Computed values

Compound & System & Functional & Remark & Result \\
\hline
c-BN & arsenic-on-nitrogen substitution, neutral, defect concentration 1 × 10²⁰ cm⁻³ & HSE06 (partly with r2SCAN force constants) + T-matrix and Boltzmann transport & the same calculation in r2SCAN missed its lab check & lattice thermal conductivity at 300 K (with only the defect's mass change) 371 W/(m K); lattice thermal conductivity at 300 K (with only the defect's force-constant change) 691 W/(m K) \\
the aqueous cleavage of the Si-C bond of Si(OH)F2-CH2SiH3 (a cluster model of SiC or SiCO) by F⁻ & 3 further explicit waters, etchant at 1 mol/L, associative path & DLPNO-CCSD(T)/CBS//B3LYP-D4 plus ωB97M-V/SMD solvation & this method missed its lab check; the change with temperature is unreliable & log10 of the Eyring rate per bond in s⁻¹ (80 °C, 1 mol/L of etchant) -10.8 \\